DFT-HSE06 run on V_O–H complex near the a-Al₂O₃/a-SiO₂ interface, 1.2 Å into the amorphous Al2O3 from interface 2 (remark: one site in one model; a metastable level; the passivant doesn't stay bonded at the defect; includes a wider rearrangement of the stack; an unsure charge correction; this method missed its lab check) finished: Fermi level above the amorphous Al₂O₃ VBM at which charge states +3 and +2 have equal formation energy = 3.18 eV